Calculated properties

| Compound | System | Theory | Remark | Result |
|---|---|---|---|---|
| gaseous FeCpMe(CO)2 | name: dicarbonyl(cyclopentadienyl)(methyl)iron | binary-encounter-Bethe (BEB) theory on Hartree-Fock orbitals with an ωB97M-V threshold | not checked against measurements | ionization rate constant K$_{iz}$ for Maxwellian electrons at T$_e$ = 2 eV 6.7e-16 m³/s; ionization rate constant K$_{iz}$ for Maxwellian electrons at T$_e$ = 3 eV 4.4e-15 m³/s; ionization rate constant K$_{iz}$ for Maxwellian electrons at T$_e$ = 5 eV 2.6e-14 m³/s; ionization rate constant K$_{iz}$ for Maxwellian electrons at T$_e$ = 10 eV 1.3e-13 m³/s |
| gaseous WF | name: tungsten monofluoride | binary-encounter-Bethe (BEB) theory on G0W0 levels//ωB97X-D3(BJ) | not checked against measurements | ionization rate constant K$_{iz}$ for Maxwellian electrons at T$_e$ = 2 eV 6.7e-16 m³/s; ionization rate constant K$_{iz}$ for Maxwellian electrons at T$_e$ = 3 eV 3.8e-15 m³/s; ionization rate constant K$_{iz}$ for Maxwellian electrons at T$_e$ = 5 eV 1.8e-14 m³/s; ionization rate constant K$_{iz}$ for Maxwellian electrons at T$_e$ = 10 eV 7e-14 m³/s |
| gaseous YCl3(CO) | name: carbonyltrichloroyttrium | binary-encounter-Bethe (BEB) theory on G0W0 levels//ωB97X-D3(BJ) | not checked against measurements | ionization rate constant K$_{iz}$ for Maxwellian electrons at T$_e$ = 2 eV 3.5e-16 m³/s; ionization rate constant K$_{iz}$ for Maxwellian electrons at T$_e$ = 3 eV 3.4e-15 m³/s; ionization rate constant K$_{iz}$ for Maxwellian electrons at T$_e$ = 5 eV 2.4e-14 m³/s; ionization rate constant K$_{iz}$ for Maxwellian electrons at T$_e$ = 10 eV 1.2e-13 m³/s |
| gaseous InMe3(OH2) | name: aquatrimethylindium | binary-encounter-Bethe (BEB) theory on G0W0 levels//ωB97X-D3(BJ) | not checked against measurements | ionization rate constant K$_{iz}$ for Maxwellian electrons at T$_e$ = 2 eV 6e-16 m³/s; ionization rate constant K$_{iz}$ for Maxwellian electrons at T$_e$ = 3 eV 4.3e-15 m³/s; ionization rate constant K$_{iz}$ for Maxwellian electrons at T$_e$ = 5 eV 2.5e-14 m³/s; ionization rate constant K$_{iz}$ for Maxwellian electrons at T$_e$ = 10 eV 1.3e-13 m³/s |
| gaseous HfBr(NMe2)2 | name: bromobis(dimethylamido)hafnium | binary-encounter-Bethe (BEB) theory on G0W0 levels//ωB97X-D3(BJ) | not checked against measurements | ionization rate constant K$_{iz}$ for Maxwellian electrons at T$_e$ = 2 eV 1.8e-15 m³/s; ionization rate constant K$_{iz}$ for Maxwellian electrons at T$_e$ = 3 eV 1e-14 m³/s; ionization rate constant K$_{iz}$ for Maxwellian electrons at T$_e$ = 5 eV 4.9e-14 m³/s; ionization rate constant K$_{iz}$ for Maxwellian electrons at T$_e$ = 10 eV 2.2e-13 m³/s |
| gaseous BH2I | name: iodoborane | binary-encounter-Bethe (BEB) theory on G0W0 levels//ωB97X-D3(BJ) | not checked against measurements | ionization rate constant K$_{iz}$ for Maxwellian electrons at T$_e$ = 2 eV 3.3e-16 m³/s; ionization rate constant K$_{iz}$ for Maxwellian electrons at T$_e$ = 3 eV 2.5e-15 m³/s; ionization rate constant K$_{iz}$ for Maxwellian electrons at T$_e$ = 5 eV 1.5e-14 m³/s; ionization rate constant K$_{iz}$ for Maxwellian electrons at T$_e$ = 10 eV 7e-14 m³/s |
| gaseous La(NH2)(OEt)2 | name: amidodiethoxolanthanum | binary-encounter-Bethe (BEB) theory on Hartree-Fock orbitals with an ωB97M-V threshold | not checked against measurements | ionization rate constant K$_{iz}$ for Maxwellian electrons at T$_e$ = 2 eV 6e-16 m³/s; ionization rate constant K$_{iz}$ for Maxwellian electrons at T$_e$ = 3 eV 4.5e-15 m³/s; ionization rate constant K$_{iz}$ for Maxwellian electrons at T$_e$ = 5 eV 2.8e-14 m³/s; ionization rate constant K$_{iz}$ for Maxwellian electrons at T$_e$ = 10 eV 1.5e-13 m³/s |
| gaseous ZnCl(OPh) | name: chloro(phenoxo)zinc | binary-encounter-Bethe (BEB) theory on G0W0 levels//ωB97X-D3(BJ) | not checked against measurements | ionization rate constant K$_{iz}$ for Maxwellian electrons at T$_e$ = 2 eV 6.8e-16 m³/s; ionization rate constant K$_{iz}$ for Maxwellian electrons at T$_e$ = 3 eV 4.9e-15 m³/s; ionization rate constant K$_{iz}$ for Maxwellian electrons at T$_e$ = 5 eV 2.9e-14 m³/s; ionization rate constant K$_{iz}$ for Maxwellian electrons at T$_e$ = 10 eV 1.5e-13 m³/s |
| gaseous Hf(OMe)4(OH2) | name: aquatetramethoxohafnium | binary-encounter-Bethe (BEB) theory on G0W0 levels//ωB97X-D3(BJ) | not checked against measurements | ionization rate constant K$_{iz}$ for Maxwellian electrons at T$_e$ = 2 eV 5.9e-16 m³/s; ionization rate constant K$_{iz}$ for Maxwellian electrons at T$_e$ = 3 eV 4.9e-15 m³/s; ionization rate constant K$_{iz}$ for Maxwellian electrons at T$_e$ = 5 eV 3.3e-14 m³/s; ionization rate constant K$_{iz}$ for Maxwellian electrons at T$_e$ = 10 eV 1.7e-13 m³/s |
| gaseous CaBr | name: calcium monobromide | binary-encounter-Bethe (BEB) theory on G0W0 levels//ωB97X-D3(BJ) | not checked against measurements | ionization rate constant K$_{iz}$ for Maxwellian electrons at T$_e$ = 2 eV 2.3e-15 m³/s; ionization rate constant K$_{iz}$ for Maxwellian electrons at T$_e$ = 3 eV 9.6e-15 m³/s; ionization rate constant K$_{iz}$ for Maxwellian electrons at T$_e$ = 5 eV 3.6e-14 m³/s; ionization rate constant K$_{iz}$ for Maxwellian electrons at T$_e$ = 10 eV 1.1e-13 m³/s |
| gaseous As(NEtMe)2(OH) | name: bis(ethylmethylamino)(hydroxy)arsine | binary-encounter-Bethe (BEB) theory on Hartree-Fock orbitals with an ωB97M-V threshold | not checked against measurements | ionization rate constant K$_{iz}$ for Maxwellian electrons at T$_e$ = 2 eV 6.9e-16 m³/s; ionization rate constant K$_{iz}$ for Maxwellian electrons at T$_e$ = 3 eV 4.8e-15 m³/s; ionization rate constant K$_{iz}$ for Maxwellian electrons at T$_e$ = 5 eV 3e-14 m³/s; ionization rate constant K$_{iz}$ for Maxwellian electrons at T$_e$ = 10 eV 1.6e-13 m³/s |
| gaseous CoI3 | name: cobalt triiodide | binary-encounter-Bethe (BEB) theory on G0W0 levels//ωB97X-D3(BJ) | not checked against measurements | ionization rate constant K$_{iz}$ for Maxwellian electrons at T$_e$ = 2 eV 1e-15 m³/s; ionization rate constant K$_{iz}$ for Maxwellian electrons at T$_e$ = 3 eV 7.2e-15 m³/s; ionization rate constant K$_{iz}$ for Maxwellian electrons at T$_e$ = 5 eV 4e-14 m³/s; ionization rate constant K$_{iz}$ for Maxwellian electrons at T$_e$ = 10 eV 1.7e-13 m³/s |
| gaseous AlMe2(NMe3) | name: dimethyl(trimethylamine)aluminium | binary-encounter-Bethe (BEB) theory on G0W0 levels//ωB97X-D3(BJ) | not checked against measurements | ionization rate constant K$_{iz}$ for Maxwellian electrons at T$_e$ = 2 eV 2e-15 m³/s; ionization rate constant K$_{iz}$ for Maxwellian electrons at T$_e$ = 3 eV 9.2e-15 m³/s; ionization rate constant K$_{iz}$ for Maxwellian electrons at T$_e$ = 5 eV 4.1e-14 m³/s; ionization rate constant K$_{iz}$ for Maxwellian electrons at T$_e$ = 10 eV 1.8e-13 m³/s |
| gaseous MoCl4(OtBu) | name: (tert-butoxo)tetrachloromolybdenum | binary-encounter-Bethe (BEB) theory on G0W0 levels//ωB97X-D3(BJ) | not checked against measurements | ionization rate constant K$_{iz}$ for Maxwellian electrons at T$_e$ = 2 eV 6.8e-16 m³/s; ionization rate constant K$_{iz}$ for Maxwellian electrons at T$_e$ = 3 eV 6.1e-15 m³/s; ionization rate constant K$_{iz}$ for Maxwellian electrons at T$_e$ = 5 eV 4.2e-14 m³/s; ionization rate constant K$_{iz}$ for Maxwellian electrons at T$_e$ = 10 eV 2.2e-13 m³/s |
| gaseous Ir(Me-amd)2 | name: bis(N,N'-dimethylacetamidinato)iridium | binary-encounter-Bethe (BEB) theory on G0W0 levels//ωB97X-D3(BJ) | not checked against measurements | ionization rate constant K$_{iz}$ for Maxwellian electrons at T$_e$ = 2 eV 4.3e-15 m³/s; ionization rate constant K$_{iz}$ for Maxwellian electrons at T$_e$ = 3 eV 2e-14 m³/s; ionization rate constant K$_{iz}$ for Maxwellian electrons at T$_e$ = 5 eV 8.8e-14 m³/s; ionization rate constant K$_{iz}$ for Maxwellian electrons at T$_e$ = 10 eV 3.6e-13 m³/s |
| gaseous W(CO)5(SMe2) | name: pentacarbonyl(dimethyl sulfide)tungsten | binary-encounter-Bethe (BEB) theory on Hartree-Fock orbitals with an ωB97M-V threshold | not checked against measurements | ionization rate constant K$_{iz}$ for Maxwellian electrons at T$_e$ = 2 eV 1.4e-15 m³/s; ionization rate constant K$_{iz}$ for Maxwellian electrons at T$_e$ = 3 eV 7.7e-15 m³/s; ionization rate constant K$_{iz}$ for Maxwellian electrons at T$_e$ = 5 eV 3.8e-14 m³/s; ionization rate constant K$_{iz}$ for Maxwellian electrons at T$_e$ = 10 eV 1.8e-13 m³/s |
| gaseous AlMe(O2CH) | name: (formato)(methyl)aluminium | binary-encounter-Bethe (BEB) theory on G0W0 levels//ωB97X-D3(BJ) | not checked against measurements | ionization rate constant K$_{iz}$ for Maxwellian electrons at T$_e$ = 2 eV 5.2e-16 m³/s; ionization rate constant K$_{iz}$ for Maxwellian electrons at T$_e$ = 3 eV 3.1e-15 m³/s; ionization rate constant K$_{iz}$ for Maxwellian electrons at T$_e$ = 5 eV 1.7e-14 m³/s; ionization rate constant K$_{iz}$ for Maxwellian electrons at T$_e$ = 10 eV 8e-14 m³/s |
| gaseous YCl3(SMe2) | name: trichloro(dimethyl sulfide)yttrium | binary-encounter-Bethe (BEB) theory on G0W0 levels//ωB97X-D3(BJ) | not checked against measurements | ionization rate constant K$_{iz}$ for Maxwellian electrons at T$_e$ = 2 eV 5.5e-16 m³/s; ionization rate constant K$_{iz}$ for Maxwellian electrons at T$_e$ = 3 eV 5.1e-15 m³/s; ionization rate constant K$_{iz}$ for Maxwellian electrons at T$_e$ = 5 eV 3.5e-14 m³/s; ionization rate constant K$_{iz}$ for Maxwellian electrons at T$_e$ = 10 eV 1.8e-13 m³/s |
| gaseous Rh(allyl)(CO)2 | name: (allyl)dicarbonylrhodium | binary-encounter-Bethe (BEB) theory on G0W0 levels//ωB97X-D3(BJ) | not checked against measurements | ionization rate constant K$_{iz}$ for Maxwellian electrons at T$_e$ = 2 eV 9e-16 m³/s; ionization rate constant K$_{iz}$ for Maxwellian electrons at T$_e$ = 3 eV 5.7e-15 m³/s; ionization rate constant K$_{iz}$ for Maxwellian electrons at T$_e$ = 5 eV 3.1e-14 m³/s; ionization rate constant K$_{iz}$ for Maxwellian electrons at T$_e$ = 10 eV 1.5e-13 m³/s |
| gaseous InHF2 | name: difluorohydridoindium | binary-encounter-Bethe (BEB) theory on G0W0 levels//ωB97X-D3(BJ) | not checked against measurements | ionization rate constant K$_{iz}$ for Maxwellian electrons at T$_e$ = 2 eV 4e-17 m³/s; ionization rate constant K$_{iz}$ for Maxwellian electrons at T$_e$ = 3 eV 5.3e-16 m³/s; ionization rate constant K$_{iz}$ for Maxwellian electrons at T$_e$ = 5 eV 4.9e-15 m³/s; ionization rate constant K$_{iz}$ for Maxwellian electrons at T$_e$ = 10 eV 3.3e-14 m³/s |
| gaseous FeI2(CO)4 | name: tetracarbonyldiiodoiron | binary-encounter-Bethe (BEB) theory on Hartree-Fock orbitals with an ωB97M-V threshold | not checked against measurements | ionization rate constant K$_{iz}$ for Maxwellian electrons at T$_e$ = 2 eV 1e-15 m³/s; ionization rate constant K$_{iz}$ for Maxwellian electrons at T$_e$ = 3 eV 7e-15 m³/s |
| gaseous HfCpF3 | name: (cyclopentadienyl)trifluorohafnium | binary-encounter-Bethe (BEB) theory on G0W0 levels//ωB97X-D3(BJ) | not checked against measurements | ionization rate constant K$_{iz}$ for Maxwellian electrons at T$_e$ = 2 eV 2.8e-16 m³/s; ionization rate constant K$_{iz}$ for Maxwellian electrons at T$_e$ = 3 eV 2.5e-15 m³/s; ionization rate constant K$_{iz}$ for Maxwellian electrons at T$_e$ = 5 eV 1.8e-14 m³/s; ionization rate constant K$_{iz}$ for Maxwellian electrons at T$_e$ = 10 eV 1e-13 m³/s |
| gaseous GaClI2 | name: chlorodiiodogallium | binary-encounter-Bethe (BEB) theory on G0W0 levels//ωB97X-D3(BJ) | not checked against measurements | ionization rate constant K$_{iz}$ for Maxwellian electrons at T$_e$ = 2 eV 6.4e-16 m³/s; ionization rate constant K$_{iz}$ for Maxwellian electrons at T$_e$ = 3 eV 5.1e-15 m³/s; ionization rate constant K$_{iz}$ for Maxwellian electrons at T$_e$ = 5 eV 3e-14 m³/s; ionization rate constant K$_{iz}$ for Maxwellian electrons at T$_e$ = 10 eV 1.4e-13 m³/s |
| gaseous MoHF5 | name: pentafluorohydridomolybdenum | binary-encounter-Bethe (BEB) theory on G0W0 levels//ωB97X-D3(BJ) | not checked against measurements | ionization rate constant K$_{iz}$ for Maxwellian electrons at T$_e$ = 2 eV 3e-17 m³/s; ionization rate constant K$_{iz}$ for Maxwellian electrons at T$_e$ = 3 eV 4.9e-16 m³/s; ionization rate constant K$_{iz}$ for Maxwellian electrons at T$_e$ = 5 eV 5.5e-15 m³/s; ionization rate constant K$_{iz}$ for Maxwellian electrons at T$_e$ = 10 eV 4.4e-14 m³/s |
| gaseous MoF5(SH) | name: pentafluoro(sulfanyl)molybdenum | binary-encounter-Bethe (BEB) theory on G0W0 levels//ωB97X-D3(BJ) | not checked against measurements | ionization rate constant K$_{iz}$ for Maxwellian electrons at T$_e$ = 2 eV 1e-16 m³/s; ionization rate constant K$_{iz}$ for Maxwellian electrons at T$_e$ = 3 eV 1.2e-15 m³/s; ionization rate constant K$_{iz}$ for Maxwellian electrons at T$_e$ = 5 eV 1e-14 m³/s; ionization rate constant K$_{iz}$ for Maxwellian electrons at T$_e$ = 10 eV 6.8e-14 m³/s |
| gaseous RhO(OH) | name: hydroxooxorhodium | binary-encounter-Bethe (BEB) theory on G0W0 levels//ωB97X-D3(BJ) | not checked against measurements | ionization rate constant K$_{iz}$ for Maxwellian electrons at T$_e$ = 2 eV 2.4e-16 m³/s; ionization rate constant K$_{iz}$ for Maxwellian electrons at T$_e$ = 3 eV 1.9e-15 m³/s; ionization rate constant K$_{iz}$ for Maxwellian electrons at T$_e$ = 5 eV 1.2e-14 m³/s; ionization rate constant K$_{iz}$ for Maxwellian electrons at T$_e$ = 10 eV 6.3e-14 m³/s |
| gaseous CoCp(N2) | name: (cyclopentadienyl)(dinitrogen)cobalt | binary-encounter-Bethe (BEB) theory on Hartree-Fock orbitals with an ωB97M-V threshold | not checked against measurements | ionization rate constant K$_{iz}$ for Maxwellian electrons at T$_e$ = 2 eV 9.6e-16 m³/s |
| gaseous Ta(NEtMe)2 | name: bis(ethylmethylamido)tantalum | binary-encounter-Bethe (BEB) theory on G0W0 levels//ωB97X-D3(BJ) | not checked against measurements | ionization rate constant K$_{iz}$ for Maxwellian electrons at T$_e$ = 2 eV 4.3e-15 m³/s; ionization rate constant K$_{iz}$ for Maxwellian electrons at T$_e$ = 3 eV 1.8e-14 m³/s; ionization rate constant K$_{iz}$ for Maxwellian electrons at T$_e$ = 5 eV 7e-14 m³/s; ionization rate constant K$_{iz}$ for Maxwellian electrons at T$_e$ = 10 eV 2.7e-13 m³/s |
| gaseous Ni(O)H | name: hydridooxonickel | binary-encounter-Bethe (BEB) theory on G0W0 levels//ωB97X-D3(BJ) | not checked against measurements; a ground state's spin is unsure | ionization rate constant K$_{iz}$ for Maxwellian electrons at T$_e$ = 2 eV 9e-17 m³/s; ionization rate constant K$_{iz}$ for Maxwellian electrons at T$_e$ = 3 eV 8.5e-16 m³/s; ionization rate constant K$_{iz}$ for Maxwellian electrons at T$_e$ = 5 eV 6e-15 m³/s; ionization rate constant K$_{iz}$ for Maxwellian electrons at T$_e$ = 10 eV 3.3e-14 m³/s |
| gaseous Hguan | name: N,N'-diisopropyl-N'',N''-dimethylguanidine | binary-encounter-Bethe (BEB) theory on G0W0 levels//ωB97X-D3(BJ) | not checked against measurements | ionization rate constant K$_{iz}$ for Maxwellian electrons at T$_e$ = 2 eV 9.1e-16 m³/s; ionization rate constant K$_{iz}$ for Maxwellian electrons at T$_e$ = 3 eV 6.8e-15 m³/s; ionization rate constant K$_{iz}$ for Maxwellian electrons at T$_e$ = 5 eV 4.3e-14 m³/s; ionization rate constant K$_{iz}$ for Maxwellian electrons at T$_e$ = 10 eV 2.2e-13 m³/s |
| gaseous GaBr3(PMe3) | name: tribromo(trimethylphosphine)gallium | binary-encounter-Bethe (BEB) theory on G0W0 levels//ωB97X-D3(BJ) | not checked against measurements | ionization rate constant K$_{iz}$ for Maxwellian electrons at T$_e$ = 2 eV 1e-15 m³/s; ionization rate constant K$_{iz}$ for Maxwellian electrons at T$_e$ = 3 eV 7.9e-15 m³/s; ionization rate constant K$_{iz}$ for Maxwellian electrons at T$_e$ = 5 eV 4.8e-14 m³/s; ionization rate constant K$_{iz}$ for Maxwellian electrons at T$_e$ = 10 eV 2.3e-13 m³/s |
| gaseous SnF4(AsH3) | name: (arsine)tetrafluorotin | binary-encounter-Bethe (BEB) theory on G0W0 levels//ωB97X-D3(BJ) | not checked against measurements | ionization rate constant K$_{iz}$ for Maxwellian electrons at T$_e$ = 2 eV 6.8e-17 m³/s; ionization rate constant K$_{iz}$ for Maxwellian electrons at T$_e$ = 3 eV 9.3e-16 m³/s; ionization rate constant K$_{iz}$ for Maxwellian electrons at T$_e$ = 5 eV 9.1e-15 m³/s; ionization rate constant K$_{iz}$ for Maxwellian electrons at T$_e$ = 10 eV 6.3e-14 m³/s |